First-principles data

Q: What does PET-MAD-S 1.6 (machine-learned potential) give for GaTi (Amm2, #38)?
A: The formation energy from the elements is -0.47 eV atom⁻¹.